{"compound": "Hf substituting for Ga near the a-HfO₂/a-InGa₃Zn₂O₈ interface", "system": "5-coordinated site (all O) in amorphous InGa₃Zn₂O₈, 6.2 Å away from interface 1", "method": "HSE06 hybrid DFT", "remark": "one site in one model; shallow levels aren't counted", "only stable charge state within the gap of amorphous InGa₃Zn₂O₈ [e]": 1}
{"compound": "a regular O atom (as a self-trapping site) near the interface of amorphous Al2O3 on amorphous InGa3Zn2O8", "system": "0.1 Å into the amorphous InGa3Zn2O8 from interface 1, at a site bonded to 1 Al + 1 Ga", "method": "HISS", "remark": "one site in one model; shallow levels aren't counted", "only stable charge state within the gap of amorphous InGa₃Zn₂O₈ [e]": 0.00}